HSE06 with spin–orbit coupling run on KMgP [P4/nmm], electrons finished: maximum S²σ/τ at 300 K = 2.1 ×10¹⁰ W/(m K² s), maximum S²σ/τ at 600 K = 13 ×10¹⁰ W/(m K² s), maximum S²σ/τ at 900 K = 35 ×10¹⁰ W/(m K² s)
r²SCAN with spin–orbit coupling run on K2BaCr2O8 [R-3m], positive charge carriers (holes) finished: maximum S²σ/τ at 300 K = 7.9 ×10¹⁰ W/(m K² s), maximum S²σ/τ at 600 K = 16 ×10¹⁰ W/(m K² s), maximum S²σ/τ at 900 K = 18 ×10¹⁰ W/(m K² s)
HSE06 run on TmPdAs [Pnma], positive charge carriers (holes) finished: maximum S²σ/τ at 300 K = 4.6 ×10¹⁰ W/(m K² s), maximum S²σ/τ at 600 K = 5.6 ×10¹⁰ W/(m K² s), maximum S²σ/τ at 900 K = 6.8 ×10¹⁰ W/(m K² s)
r²SCAN with spin–orbit coupling run on SrAlB3O7 [Cmme], conduction electrons finished: maximum S²σ/τ at 300 K = 3.9 ×10¹⁰ W/(m K² s), maximum S²σ/τ at 600 K = 12 ×10¹⁰ W/(m K² s), maximum S²σ/τ at 900 K = 22 ×10¹⁰ W/(m K² s)